Calculated properties

## glassy Ga$_2$O$_3$, Ga atom (bonded to 4 O; 2.96 Å from the defect) at an O vacancy (charge 0; the missing O was bonded to 3 Ga; nearest metals Ga at 1.4 Å, Ga at 1.7 Å, Ga at 2.3 Å, Ga at 3.0 Å and Ga at 3.6 Å)
r2SCAN results
remark: not checked against measurements; a learned potential made the glass; with the core hole its sign may differ
initial-state Ga 1s core-level binding energy shift relative to the Ga average in the defect-free film: 0.25 eV
initial-state Ga 1s core-level binding energy shift relative to the same atom in the defect-free structure: 0.01 eV

## amorphous ternary oxide containing indium and gallium in a mole ratio of 1 to 5, Ga atom (bonded to 5 O; 3.96 Å from the defect) at an O vacancy with one H 2.9 Å away (charge -1; as H on metal; the missing O was bonded to 4 Ga; the metals nearest to the vacant site are Ga at 1.4 Å, Ga at 1.5 Å, Ga at 2.4 Å, Ga at 3.5 Å and Ga at 3.8 Å)
r2SCAN results
remark: not checked against measurements; a learned potential made the glass; metals trap two of the electrons, and in HSE06 such forms are almost never as stable as charge +1; without the cell's charged background, about 0.2 eV higher per unit of positive charge; with the core hole its sign may differ
initial-state Ga 1s core-level binding energy shift relative to the Ga average in the defect-free film: 0.10 eV
initial-state Ga 1s core-level binding energy shift relative to the same atom in the defect-free structure: -0.29 eV

## amorphous indium gallium zinc oxide with an atomic ratio of In:Ga:Zn = 2:3:1, Ga atom (bonded to 5 O; to 4 O without the defect; 2.44 Å from the defect) at interstitial H (charge -1; as a hydroxyl; nearest metals Ga at 2.4 Å, Zn at 2.6 Å, In at 2.8 Å, Ga at 3.0 Å and Ga at 3.1 Å)
r2SCAN results
remark: not checked against measurements; a learned potential made the glass; metals trap two of the electrons, and in HSE06 such forms are almost never as stable as charge +1; includes a lasting rearrangement of the glass; without the cell's charged background, about 0.2 eV higher per unit of positive charge; with the core hole its sign may differ
initial-state Ga 1s core-level binding energy shift relative to the Ga average in the defect-free film: 0.01 eV
initial-state Ga 1s core-level binding energy shift relative to the same atom in the defect-free structure: -0.11 eV

## amorphous ternary oxide containing gallium and zinc in a mole ratio of 1 to 5, Ga atom (bonded to 4 O; 3.60 Å from the defect) at an O vacancy holding one H (charge +1; as H on metal; the missing O was bonded to 2 Ga and 1 Zn; nearest metals Ga at 1.7 Å, Zn at 2.0 Å, Ga at 2.9 Å, Zn at 3.1 Å and Ga at 3.4 Å)
r2SCAN results
remark: not checked against measurements; a learned potential made the glass; without the cell's charged background, about 0.2 eV higher per unit of positive charge; with the core hole its sign may differ
initial-state Ga 1s core-level binding energy shift relative to the Ga average in the defect-free film: 0.27 eV
initial-state Ga 1s core-level binding energy shift relative to the same atom in the defect-free structure: 0.13 eV

## amorphous In-Ga-Zn oxide (In:Ga:Zn = 1:4:1), Ga atom (bonded to 4 O; 3.59 Å from the defect) at an O vacancy holding two H (charge +2; as one H on metal and a hydroxyl; the missing O was bonded to 1 In, 1 Ga and 1 Zn; nearest metals Ga at 2.1 Å, Zn at 2.2 Å, In at 2.7 Å, Ga at 2.8 Å and Zn at 3.1 Å)
r2SCAN results
remark: not checked against measurements; a learned potential made the glass; without the cell's charged background, about 0.2 eV higher per unit of positive charge; with the core hole its sign may differ
initial-state Ga 1s core-level binding energy shift relative to the Ga average in the defect-free film: 0.65 eV
initial-state Ga 1s core-level binding energy shift relative to the same atom in the defect-free structure: 0.25 eV

## amorphous ternary oxide containing gallium and zinc in a mole ratio of 1 to 1, Ga atom (bonded to 4 O; 3.45 Å from the defect) at interstitial H (charge +1; as a hydroxyl; nearest metals Zn at 2.4 Å, Zn at 2.4 Å, Zn at 2.6 Å, Ga at 2.7 Å and Zn at 2.7 Å)
r2SCAN results
remark: not checked against measurements; a learned potential made the glass; includes a lasting rearrangement of the glass; without the cell's charged background, about 0.2 eV higher per unit of positive charge; with the core hole its sign may differ
initial-state Ga 1s core-level binding energy shift relative to the Ga average in the defect-free film: 0.07 eV
initial-state Ga 1s core-level binding energy shift relative to the same atom in the defect-free structure: -0.08 eV

## amorphous ternary oxide containing indium and gallium in a mole ratio of 1 to 2, Ga atom (with a share of the trapped electrons; neighbours O at 1.89, 1.92 and 2.04 Å; nearest metal Ga at 2.41 Å; 1.59 Å from the defect) at an O vacancy (charge 0; the missing O was bonded to 3 Ga; nearest metals Ga at 1.6 Å, Ga at 2.0 Å, Ga at 2.1 Å, In at 3.3 Å and Ga at 3.4 Å)
r2SCAN results
remark: not checked against measurements; a learned potential made the glass; includes a lasting rearrangement of the glass; with the core hole its sign may differ
initial-state Ga 1s core-level binding energy shift relative to the Ga average in the defect-free film: 0.12 eV
initial-state Ga 1s core-level binding energy shift relative to the same atom in the defect-free structure: 0.38 eV

## amorphous ternary oxide containing gallium and zinc in a mole ratio of 2 to 1, Ga atom (bonded to 4 O and 1 H; to 4 O without the defect; 2.10 Å from the defect) at an O vacancy with one H 2.0 Å away (charge -1; as H on metal; the missing O was bonded to 2 Ga and 2 Zn; the metals nearest to the vacant site are Ga at 1.5 Å, Zn at 1.6 Å, Ga at 2.0 Å, Zn at 2.7 Å and Zn at 2.8 Å)
r2SCAN results
remark: not checked against measurements; a learned potential made the glass; metals trap two of the electrons; without the cell's charged background, about 0.2 eV higher per unit of positive charge; with the core hole its sign may differ
initial-state Ga 1s core-level binding energy shift relative to the Ga average in the defect-free film: -0.41 eV
initial-state Ga 1s core-level binding energy shift relative to the same atom in the defect-free structure: -0.03 eV

## glassy InGaZnO$_4$, Ga atom (bonded to 5 O; 3.28 Å from the defect) at an O vacancy with one H 3.5 Å away (charge -1; as H on metal; the missing O was bonded to 3 In and 1 Zn; the metals nearest to the vacant site are Zn at 1.5 Å, Zn at 1.7 Å, Zn at 1.8 Å, Zn at 2.4 Å and Zn at 3.2 Å)
r2SCAN results
remark: not checked against measurements; a learned potential made the glass; metals trap two of the electrons, and in HSE06 such forms are almost never as stable as charge +1; includes a lasting rearrangement of the glass; without the cell's charged background, about 0.2 eV higher per unit of positive charge; with the core hole its sign may differ
initial-state Ga 1s core-level binding energy shift relative to the Ga average in the defect-free film: 0.00 eV
initial-state Ga 1s core-level binding energy shift relative to the same atom in the defect-free structure: 0.09 eV

## amorphous ternary oxide containing gallium and zinc in a mole ratio of 5 to 1, Ga atom (bonded to 5 O; to 6 O without the defect; 3.85 Å from the defect) at interstitial H (charge -1; as a hydroxyl; nearest metals Zn at 2.2 Å, Ga at 2.6 Å, Ga at 2.7 Å, Ga at 2.8 Å and Ga at 2.9 Å)
r2SCAN results
remark: not checked against measurements; a learned potential made the glass; metals trap two of the electrons; includes a lasting rearrangement of the glass; without the cell's charged background, about 0.2 eV higher per unit of positive charge; with the core hole its sign may differ
initial-state Ga 1s core-level binding energy shift relative to the Ga average in the defect-free film: -0.02 eV
initial-state Ga 1s core-level binding energy shift relative to the same atom in the defect-free structure: 0.32 eV

## amorphous indium gallium zinc oxide with an atomic ratio of In:Ga:Zn = 1:3:2, Ga atom (bonded to 4 O; 3.48 Å from the defect) at interstitial H (charge +1; as a hydroxyl; nearest metals Ga at 2.3 Å, Zn at 2.4 Å, Zn at 2.5 Å, Zn at 2.7 Å and Ga at 2.9 Å)
r2SCAN results
remark: not checked against measurements; a learned potential made the glass; includes a lasting rearrangement of the glass; without the cell's charged background, about 0.2 eV higher per unit of positive charge; with the core hole its sign may differ
initial-state Ga 1s core-level binding energy shift relative to the Ga average in the defect-free film: 0.54 eV
initial-state Ga 1s core-level binding energy shift relative to the same atom in the defect-free structure: 0.13 eV

## amorphous ternary oxide containing indium and gallium in a mole ratio of 1 to 1, Ga atom (bonded to 5 O; 3.44 Å from the defect) at an O vacancy holding one H (charge -1; as H on metal; the missing O was bonded to 3 In and 1 Ga; nearest metals Ga at 1.9 Å, In at 2.4 Å, In at 2.6 Å, In at 2.7 Å and In at 3.1 Å)
r2SCAN results
remark: not checked against measurements; a learned potential made the glass; it may ionize in a larger cell; metals trap two of the electrons, and in HSE06 such forms are almost never as stable as charge +1; includes a lasting rearrangement of the glass; without the cell's charged background, about 0.2 eV higher per unit of positive charge; with the core hole its sign may differ
initial-state Ga 1s core-level binding energy shift relative to the Ga average in the defect-free film: 0.12 eV
initial-state Ga 1s core-level binding energy shift relative to the same atom in the defect-free structure: 0.16 eV